Within harmonic transition-state theory on rev-vdW-DF2, the reaction CHF3* → CF3* + H* on Rh(111) (remark: this method missed its lab check on barriers) is found to have a log10 of the forward rate constant in s⁻¹ (200 °C) of 3.8, a log10 of the forward rate constant in s⁻¹ (300 °C) of 5.2, a log10 of the forward rate constant in s⁻¹ (400 °C) of 6.2, a log10 of the backward rate constant in s⁻¹ (300 °C, per site at unit coverages) of 2.8 and a log10 of the reaction probability per collision from the gas (300 °C) of -8.2.
Within BEEF-vdW on rescaled rev-vdW-DF2 geometries, O in place of one Si atom 3.4 Å below the Si/Ti-terminated TiSi(210) surface (axes b < c < a, O relaxes off the site) (remark: the same calculation in rev-vdW-DF2 missed its lab check on pure metals) is found to have a substitution energy (O taken from gaseous H2O minus H2, Si returned to solid Si) of 0.40 eV and a segregation energy (from the like site 5.0 Å deep, negative if this site is favored) of -0.36 eV.